Calculated properties

Formula; Case; Functional; Remark; Result
hydroxyl-covered (0001) face of alpha-Al2O3 with 15.3 bridged OH groups/nm²; gain peak (mostly the O-H stretch of OH bonded to Hf) in the infrared difference spectrum (after less before, reacting groups only, field normal to the surface, 20 cm-1 line width) of the step O-HfCl3* + H2O → O-HfCl2(OH)* + HCl (earlier: HfCl4 binds at O-H and loses Cl as HCl), in-plane cell area of 1.4 nm²; r²SCAN+rVV10; "such values missed their lab check in r2SCAN+rVV10; the product may have lower forms"; band position (harmonic approximation) 3847 cm-1
otherwise H-terminated Si(001)-2×1; band of the twist of SiH2 bonded to Cl and Ge (one mode per cell) at the reacting site after the step SiH2Cl2(g) → SiH2Cl* + Cl* (at the two atoms of one dimer (bare Si and bare Ge)), in-plane cell area of 2.4 nm²; r²SCAN+rVV10; the product may have lower forms; "band position (harmonic approximation) 693 cm-1; harmonic freq. (deuterated, H → D) 498 cm-1"